A neutral Sb interstitial (Sb_i) in Ga5As4Sb [I-4] (40-atom supercell, referenced to the pure elements) was studied in DFT (r2SCAN), where its E_f equals 4.32 eV.
A neutral interstitial O atom (O_i) in Mg6CrS8 [Fm-3m] (30-atom supercell, referenced to the pure elements) was studied in OFR2 (remark: doubtful: it includes the strain energy of another functional's geometry), where its E_f equals -1.12 eV.
Within rev-vdW-DF2, a neutral vacancy on the Ge sublattice (V_Ge) (site 2 of 2) in La8Ge5Sb [I-4] (28-atom supercell, referenced to the pure elements) is found to have an E_f of 2.81 eV.
A neutral vacancy on the Ni sublattice (V_Ni) (next to 2 In, 6 Ni and 3 Sb) in Ni6In2BiSb [P-6m2] (30-atom supercell, referenced to the pure elements) was studied in hybrid DFT (HSE06) (remark: doubtful: it includes the strain energy of another functional's geometry), where its E_f equals 0.09 eV.
A neutral Sr vacancy in SrMnP [P4/nmm] (24-atom cell, from the pure elements) was studied in hybrid DFT (HSE06) (remark: doubtful: it includes the strain energy of another functional's geometry), where its E_f equals 1.55 eV.
A neutral Ti-on-W antisite (Ti_W) in Zr3TiWSi3 [P-6c2] (32-atom supercell, referenced to the pure elements) was studied in DFT (r2SCAN), where its E_f equals -1.12 eV.
Within DFT (r2SCAN), a neutral vacancy on the In sublattice (V_In) in Sc5In2Al [I4/mmm] (32-atom supercell, referenced to the pure elements) is found to have an E_f of 2.33 eV.
Within r²SCAN+SOC, a neutral Al vacancy (4-fold site) in Al4Ta2C5 [C2/m] (33-atom cell, from the pure elements) (remark: doubtful: it includes the strain energy of another functional's geometry) is found to have an E_f of 4.57 eV.
Within DFT (r2SCAN), a neutral La-on-Al antisite (La_Al) (site 1 of 3) in La2AgCu3Al4 [P-4m2] (30-atom supercell, referenced to the pure elements) is found to have an E_f of 1.72 eV.
Within TM, a neutral vacancy on the In sublattice (V_In) in Pt6AgIn [P4/mmm] (32-atom supercell, referenced to the pure elements) (remark: doubtful: it includes the strain energy of another functional's geometry) is found to have an E_f of 3.22 eV.
Within DFT (r2SCAN), a neutral vacancy on the Ga sublattice (V_Ga) (site 6 of 6) in Ga6AlP3As4 [Imm2] (28-atom supercell, referenced to the pure elements) is found to have an E_f of 4.27 eV.
Within r²SCAN+D3(BJ)-ATM+SOC, a neutral Ga interstitial (Ga_i) in Ba2In3Ga4Sn [P-4m2] (30-atom supercell, referenced to the pure elements) (remark: doubtful: it includes the strain energy of another functional's geometry) is found to have an E_f of 1.60 eV.
Within r²SCAN+rVV10, a neutral vacancy on the Ir sublattice (V_Ir) in TaMoIr2Co4 [Amm2] (32-atom supercell, referenced to the pure elements) (remark: doubtful: it includes the strain energy of another functional's geometry) is found to have an E_f of 3.33 eV.
Within PET-MAD-S 1.6 (machine-learned potential), a neutral Sb-on-Te antisite (Sb_Te) (next to 2 Bi, 3 Li and 1 Sb) in Li2BiSbTe4 [P2/m] (32-atom supercell, referenced to the pure elements) is found to have an E_f of 0.97 eV.
A neutral vacancy on the Sb sublattice (V_Sb) (next to 4 Al) in GaAl4As2Sb3 [P1] (40-atom supercell, referenced to the pure elements) was studied in AM05 (remark: doubtful: it includes the strain energy of another functional's geometry), where its E_f equals 3.21 eV.
Within DFT (r2SCAN), a neutral vacancy on the Sb sublattice (V_Sb) in Pd5Cu2Sb [C2/m] (32-atom supercell, referenced to the pure elements) is found to have an E_f of 2.71 eV.
Within DFT (PBEsol), a neutral Sn interstitial in AuSn3Sb [P1] (30-atom cell, from the pure elements) is found to have an E_f of 1.31 eV.
Within hybrid DFT (HSE06), a neutral Ta vacancy in Ta2RuSi2 [C2/m] (30-atom cell, from the pure elements) (remark: doubtful: it includes the strain energy of another functional's geometry) is found to have an E_f of 3.11 eV.
A neutral Pt-on-Ge antisite (site 2 of 3) in Ca2NbPt3Ge4 [P-4m2] (30-atom cell, from the pure elements) was studied in optB88-vdW (remark: doubtful: it includes the strain energy of another functional's geometry), where its E_f equals 0.31 eV.
A neutral vacancy on the O sublattice (V_O) (site 2 of 3) in ZrTi2O6 [C2] (36-atom supercell, referenced to the pure elements) was studied in DFT (r2SCAN) (remark: doubtful: it includes the strain energy of another functional's geometry), where its E_f equals 6.14 eV.
A neutral vacancy on the In sublattice (V_In) (site 4 of 5) in In5AlAs6 [P3m1] (36-atom supercell, referenced to the pure elements) was studied in MACE-MPA-0 (machine-learned potential), where its E_f equals 2.29 eV.
A neutral Hg vacancy in Hg4SSeTe2 [I-42m] (32-atom cell, from the pure elements) was studied in r²SCAN+D3(BJ), where its E_f equals 1.64 eV.
Within DFT (PBEsol), a neutral vacancy on the As sublattice (V_As) (6-fold site) in TaAs2 [C2/m] (supercell size: 36 atoms, chemical potential limit: Ta-rich) is found to have an E_f of 2.13 eV.
A neutral S-on-Te antisite (S_Te) (site 3 of 3) in Mo4S3Se2Te3 [Pm] (24-atom supercell, referenced to the pure elements) was studied in r²SCAN+rVV10, where its E_f equals -1.03 eV.
A neutral Pd-on-Fe antisite (Pd_Fe) (next to 3 Fe, 8 Ni and 1 Pd) in Fe4PdNi7 [P-1] (24-atom supercell, referenced to the pure elements) was studied in DFT (PBEsol), where its E_f equals 0.05 eV.
Within TM, a neutral interstitial O atom (O_i) in ZrPd14Au [P4/mmm] (32-atom supercell, referenced to the pure elements) (remark: doubtful: it includes the strain energy of another functional's geometry) is found to have an E_f of 0.14 eV.
A neutral Pt interstitial (Pt_i) in ScPtZn [Cmcm] (36-atom supercell, referenced to the pure elements) was studied in DFT (r2SCAN), where its E_f equals 0.74 eV.
Within SOGGA, a neutral vacancy on the Zr sublattice (V_Zr) (next to 6 S) in Zr2Pt3S5Se5 [P3m1] (45-atom supercell, referenced to the pure elements) (remark: doubtful: it includes the strain energy of another functional's geometry) is found to have an E_f of 8.08 eV.
A neutral vacancy on the vanadium sublattice (v_V) in VMo6 [R-3m] (supercell size: 28 atoms, chemical potential limit: Mo-rich) was studied in DFT (PBEsol) (remark: doubtful), where its E_f equals 3.31 eV.
Within DFT (PBEsol), a neutral vacancy on the In sublattice (V_In) in Ti3Cu4In [P4/mmm] (32-atom supercell, referenced to the pure elements) is found to have an E_f of 2.29 eV.
A neutral Te vacancy (site 1 of 6) in CdHg5Te6 [P1] (24-atom cell, from the pure elements) was studied in DFT (r2SCAN), where its E_f equals 1.20 eV.
A neutral vacancy on the K sublattice (V_K) in KAuO2 [Cmcm] (48-atom supercell, referenced to the pure elements) was studied in SevenNet-l3i5 (machine-learned potential), where its E_f equals 3.19 eV.